Simulation summary

Formula  Symmetry  System  Functional  Remark  Result
Be2Si2AsP3  C2  -  DFT (r2SCAN)  -  rms vibrational amplitude of As in the a direction at 298 K 0.072 angstrom; u_rms(As) along b at 298 K 0.070 angstrom; rms thermal displacement of As atoms parallel to c at 298 K 0.071 angstrom; rms vibrational amplitude of P in the a direction at 298 K 0.072 angstrom; u_rms(P) along b at 298 K 0.072 angstrom; rms thermal displacement of P atoms parallel to c at 298 K 0.071 angstrom
Sr2RuNbO6  I4/m  T = 600 K  DFT (r2SCAN)  -  phonon thermal conductivity 2.4 W/mK; isotopically pure κph 2.4 W/mK; κL at 100 nm grain size 2.3 W/mK; lattice thermal diffusivity (D_lat) 0.77 mm²/s; volumetric heat capacity at constant volume 3.10 MJ/(m³ K); heat-capacity-weighted anharmonic linewidth-to-frequency ratio in percent 6.2
NaCu4As2  R-3m  -  DFT (r2SCAN)  -  average volume per atom 16.2 Å³/atom
Au3ScO6  P-1  -  DFT (r2SCAN)  -  calculated min. direct gap 1.30 eV; bandgap calculated with spin–orbit coupling (SOC) 1.26 eV
BaSr2O3  P-3m1  -  DFT (r2SCAN)  -  conduction band edge slope dE_c/dT at room temperature with fixed lattice parameters -0.05 meV/K; conduction band edge shift due to zero-point motion in a fixed cell -129 meV; conduction band edge shift at room temperature (fixed lattice) -122 meV
Y2In2SeS3  P3m1  -  r2SCAN and r2SCAN+rVV10  signs depend on the cell's orientation  r33^el -0.80 pm/V; r22^el -0.29 pm/V; r13^el -0.09 pm/V; r51^el -0.08 pm/V
SiTe  Cmc2_1  T = 300 K  r2SCAN+rVV10  -  phonon frequency at which cumulative κ_lat reaches 50% of the total 58 cm^-1; phonon frequency at which cumulative κ_lat reaches 90% of the total 213 cm^-1
Ag2InGaS4  I-4  electrons  r2SCAN+SOC  -  absolute Seebeck coefficient S(T = 600 K) at doping level N = 1e+18 cm⁻³ -356 μV K⁻¹; absolute Seebeck coefficient S(T = 600 K) at doping level N = 1e+19 cm⁻³ -173 μV K⁻¹; absolute Seebeck coefficient S(T = 600 K) at doping level N = 1e+20 cm⁻³ -56 μV K⁻¹